We ran DFT (r2SCAN) on interstitial Zn in a-SiCN:H with 21 at.% H (E$_F$ − E$_{VBM}$ = E$_g$/2) (remark: not checked against measurements; the glass is a bond-switching model; no lower charge was tried; the guest binds to a flaw of the glass in some cells) and found that its most stable charge state is 0.00 e.

We ran transition-state theory with Eckart tunneling on PW6B95-D3(BJ)//ωB97X-D3(BJ) on the gas-phase reaction Ga(CH$_3$)$_3$ + HI → Ga(CH$_3$)$_2$I + CH$_4$ (remark: the same calculation in ωB97M-V missed its lab check on rates) and found that its log10 of the rate constant in cm³ molecule⁻¹ s⁻¹ (100 °C, high-pressure limit) is -15.4, its log10 of the rate constant in cm³ molecule⁻¹ s⁻¹ (200 °C, high-pressure limit) is -14.9, its log10 of the rate constant in cm³ molecule⁻¹ s⁻¹ (300 °C, high-pressure limit) is -14.5 and its log10 of the rate constant in cm³ molecule⁻¹ s⁻¹ (400 °C, high-pressure limit) is -14.2.

When (Al, Ta) co-doped rutile TiO$_2$ with 1 Al and 1 Ta on Ti sites in 8 formula units (lowest-energy config. found, (001) film, 0% biaxial strain, SG Cm, ideal rutile axes a ≤ b, single-domain, 0 K, const. strain) is calculated with DFT-LDA (remark: the same calculation in r2SCAN+rVV10 missed its lab check; the cell is polar, so this may be a frozen ferroelectric's response; undoped rutile TiO2 comes out much too soft), the permittivity between fields of ±1 MV/cm (normal to the film) is 92.3, the polarization induced by 1 MV/cm (normal to the film, in the stiffer sense) is 8.08 μC/cm² and the energy density stored at 1 MV/cm (normal to the film, in the stiffer sense) is 4.03 J/cm³.

We ran HSE06 ΔSCF on r2SCAN+rVV10 geometries on an O atom (in C2H6AlO3; bonded to 2 O) of the adsorbed product of the step O-AlMe2* + O3 → O-AlMe(OOOMe)* (earlier: AlMe3 monomer binds at O-H and loses Me as CH4) on hydroxylated α-Al2O3(0001), with 15.3 bridging OH per nm² (coverage 0.73 per nm²) (remark: not checked against measurements; the product may have lower forms; less sure, as electrons probably drifted into a level that the hole pulls down) and found that its core-level O 1s binding-energy shift (relative to O bonded to 2 O in gaseous O3) is -8.91 eV.

We ran PBE0-D3(BJ)//ωB97X-D3(BJ) on the gas-phase dissociative ionization e⁻ + TiMe3 → TiMe2⁺ + CH3 + 2 e⁻ (remark: not checked against measurements) and found that its thermochemical threshold energy at 0 K is 9.35 eV.

We ran HSE06 (partly with r2SCAN force constants) + T-matrix and Boltzmann transport on Sb on Zn's site in ZnInGaO4 (R3m) (ordered model, charge +3, no free-carrier scattering, 1e20 defects/cm³, averaged over directions) (remark: the same calculation in r2SCAN missed its lab check on dopants that give free carriers; the defect's scattering is probably a little low; the real, disordered material conducts heat much less well; probably a little high, from the phonon mesh) and found that its reduction of the lattice thermal conductivity at 300 K is 28 % and its added thermal resistivity at 300 K is 15 m K/kW.

We ran PBE0-D3(BJ) on the gas-phase reaction MoF2(OH)3 → MoF(OH)3 + F and found that its Mo-F distance to the leaving ligand in the reactant is 1.917 Å, its total Wiberg-Mayer bond order to the leaving ligand is 0.60, its relaxed force constant of the bond that breaks is 314 N/m, its Bader charge on the leaving ligand in the reactant is -0.69 e and its electronic dissociation energy to unrelaxed fragments is 494 kJ/mol.

We ran LC-ωPBE-D3(BJ)/SMD//B3LYP-D4 on the oxidation of the Ge–H bond in the SiGe cluster model Ge(SiH$_3$)F$_2$–H by HO$_2$⁻ in water (stepwise oxidative pathway, 1 M etchant, 3 added explicit waters) (remark: this method missed its lab check; ωB97M-V's barriers for Ge and SiGe are far above those from measured etch rates) and found that its Gibbs energy barrier at 25 °C (largest rise from the reactants or any minimum reached first, even off the path) is 147.6 kJ/mol and its log10 of the Eyring rate per bond in s⁻¹ (25 °C, 1 mol/L of etchant) is -13.1.